First-principles data

Within r²SCAN, CaNb2O6 (C2/m) is found to have a shear modulus G of 52 GPa and an E of 133 GPa.
Within r²SCAN+rVV10, Tl2MgF8 (C2/m, monoclinic) is found to have a shear modulus G of 33 GPa and an E of 86 GPa.
Hf8TaTe7Se32 (C2/m, monoclinic) was studied in vdW-DF-cx, where its mean atomic volume equals 25.6 Å³ per atom.
Within r²SCAN+rVV10, the (101) surface of Y4CN (Imma, orthorhombic) is found to have a work function Φ of 3.89 eV.
Within r²SCAN, Ni27CdSi26 (Pm-3m, cubic) is found to have a ΔHf of -0.24 eV atom⁻¹.
Within TASK, CaSiO3 (C2/c, monoclinic) is found to have a calculated TASK lowest direct band gap minus fundamental band gap of 0.00 eV.
Within r²SCAN, with the LDA for the positron, unrelaxed, Ba2Ga3Ge (Fmmm) (vacancy: Ga2) is found to have a positron lifetime with Ga2 missing of 267 ps.
Within RPBE, the (110) surface of LiGe2N3 (Cmc21, orthorhombic) (remark: on (110), C next to Ge, H to N) is found to have a RPBE dissociative adsorption energy of CH4 (adjacent fragments) of -1.22 eV.
Within r²SCAN, TiP (Fm-3m) is found to have a volumetric mass density of 4.23 g cm⁻³, a cohesion energy of 5.25 eV atom⁻¹ and a D(EF) of 0.635 per eV per atom. Experimentally, TiP (hexagonal, P63/mmc) has a density of 4.27 g/cm³ (theoretical density).
Within r²SCAN+rVV10, SrCa3Ni (P-1) (remark: the magnetic order is undecided) is found to have a total magnetic moment per atom of 0.04 Bohr magnetons per atom.
Within r²SCAN+rVV10, ZnC2S2O6F6 (R-3, rhombohedral) is found to have a bulk elastic modulus of 20 GPa.
Within r²SCANh, Sr23LuSn4O32 (Cmmm, orthorhombic) is found to have a total magnetic moment per atom of 0.00 Bohr magnetons per atom.
Ni3Ga7 (Im-3m, cubic) (compare: structure) was studied in PBEsol against the same structure relaxed again, where its PBEsol energy relative to the lower-energy structure in its trial report equals -9 meV per atom.
The (102) surface of NdRh2P2 (P4/nmm, tetragonal) was studied in r²SCAN, where its surface energy per unit area equals 1.21 J m-2.
Cu14ZnIn (P4/mmm) was studied in r²SCAN, where its mean atomic volume equals 12.2 Å³ per atom.
Within r²SCAN, the (102) surface of AgCuHgSnSe4 (I-4, tetragonal) is found to have a surface energy per unit area of 0.36 J m-2.
1:2 ordered perovskite Ba3CaNb2O9 was studied in HSE06, where its calculated Eg^dir equals 4.43 eV.
Within HSE06 with spin-orbit coupling where it matters, averaged at 300 K, over all directions, CdZnTe2 (I-42d) is found to have an average hole effective mass (HSE06) of 0.51 m_0.
Zr2FeGe2 (C2/m, monoclinic) was studied in r²SCAN, where its E_surf for the lowest-energy termination of the most easily formed face equals 1.25 J m-2 and its electron work function for the energetically most favorable surface orientation and termination equals 4.50 eV.
Sc5PTe4 (R-3m, rhombohedral) was studied in r²SCAN+rVV10, where its mean atomic volume equals 23.8 Å³ per atom.
Within r²SCAN+rVV10, the (10-1) surface of Bi3AsS3 (P21/m, monoclinic) is found to have a surface energy per unit area of 0.34 J m-2.
Mg6CdZnO8 (P4/mmm, tetragonal) was studied in r²SCAN, where its total magnetic moment per atom equals 0.00 Bohr magnetons per atom.
Within G0W0 with the Bethe-Salpeter equation (from r²SCAN), wolframite-type InNbO4 (remark: estimated for the indirect exciton, with the direct one at 4.55 eV) is found to have a calculated optical band gap (G0W0-BSE) of 4.43 eV.
Within RPBE, the (10-11) surface of Ru3Te8 (R-3, rhombohedral) is found to have a DFT-RPBE OH adsorption energy of 0.70 eV, a DFT-RPBE OOH adsorption energy of 3.71 eV and a RPBE adsorption energy difference (OH minus OOH) of -3.009 eV.
BiSc3Te2 (Immm, orthorhombic) was studied in r²SCAN, where its mean atomic volume equals 26.0 Å³ per atom.
The (110) surface of Sr3PbCl8 (I4/mmm) was studied in r²SCAN, where its surface energy per unit area equals 0.30 J m-2.
Y7ScV8O32 (I-4, tetragonal) was studied in r²SCANh, where its total magnetic moment per atom equals 0.00 Bohr magnetons per atom.
LiAuS (Fddd, orthorhombic) was studied in r²SCAN, where its ΔHf equals -0.83 eV atom⁻¹.
Y3Zr2Sb3 (P63/mcm, hexagonal) was studied in r²SCAN+rVV10, where its total magnetic moment per atom equals 0.00 Bohr magnetons per atom.
Within r²SCAN, LaAu3Sn2 (P6/mmm, hexagonal) is found to have a total magnetic moment per atom of 0.00 Bohr magnetons per atom.
The (001) surface of LiNi4O5 (C2/m) was studied in r²SCAN, where its surface energy per unit area equals 0.99 J m-2.
Within r²SCAN, the (0001) surface of Rb3ScV2O8 (P-3m1, trigonal) (remark: may be polar) is found to have a surface energy per unit area of 0.71 J m-2.